Calculated properties

Crystal & Symmetry & System & Functional & Remark & Result & expt. \\
\hline
Al8NP7 & P-4m2, tetragonal & - & HSE12 & - & computed electronic band gap 1.9 eV & - \\
MgCu2SiSe4 & Pmn21, orthorhombic & - & DFT-HSE06 & - & computed lowest direct bandgap 2.126 eV & - \\
Ti3Ru & Immm & +2% biaxial strain in the (001) plane & DFT-PBEsol & - & V/N 16 Å^3/atom & - \\
Mg2Ag6B & Fm-3m & - & PET-MAD-S 1.6 (machine-learned potential) & - & bulk modulus B_0 85 GPa & - \\
Ag2InBS4 & I-4, tetragonal & - & sX-LDA & - & computed electronic band gap 1.9 eV & - \\
LuYPd4Al2 & P-6m2 & - & HISS & - & density of states within about 0.2 eV of the Fermi energy 0.456 states/eV per atom & - \\
CuGeNS & P63mc, hexagonal & - & DFT-HSE06 & - & density of states within about 0.2 eV of the Fermi energy 0.037 states/eV per atom & - \\
A15 Ta3Au & - & - & SCAN+rVV10 & - & computed electronic band gap 0.0 eV & band gap 0 eV (A15, a metal, no gap) \\
Na2AuH5 & I4mm, tetragonal & - & DFT-PBEsol & - & frequency of the lowest Γ-point optical mode (negative values denote imaginary frequencies) 109.8 cm-1; average high-frequency dielectric constant 4.405; direction-averaged n(0) 2.099; optical birefringence (extraordinary minus ordinary) 0.259 & - \\
delta-Al3Ni2 & - & ε_[11-20] = -1%, uniaxial & PBEsol+DMFT & - & maximum dynamically screened moment of a d shell in the paramagnetic state 0.030 μ_B; largest instantaneous d-electron local moment 0.936 μ_B; effective mass enhancement 1.099 & - \\
Ba5Sb3P & Cmc21, orthorhombic & - & DFT-r2SCAN & doubtful & static relative permittivity 21 & - \\
Ti3TaIn2 & P4/mmm, tetragonal & external pressure of 7.5 GPa & DFT-r2SCAN & - & computed electronic band gap 0.0 eV & - \\
Ta2WZn & P4/mmm & - & optB88-vdW & - & density of states within about 0.4 eV of the Fermi energy 0.499 states/eV per atom & - \\
L12 Pt3Ni & Pm-3m, cubic & - & HISS & - & computed electronic band gap 0.0 eV & - \\
GaAl2N3 & Immm & at 4 GPa & DFT-PBEsol & without LO-TO splitting & ω_max(Γ) 659 cm-1 & - \\
MgZn4SSe4 & I-4m2, tetragonal & ε_[001] = +1%, uniaxial & DFT-HSE06 & - & computed electronic band gap 2.7 eV & - \\